[TM] CaSc2In3 in P4/mmm: mean density of states in a window of roughly ±0.2 eV centred on EF = 0.734 states/eV per atom
[PBEsol] Ca₂Sn₃Al in Cm, in the unit cell of Ca₂Ga₃Al: mean density of states in a window of roughly ±0.2 eV centred on EF = 0.436 states/eV per atom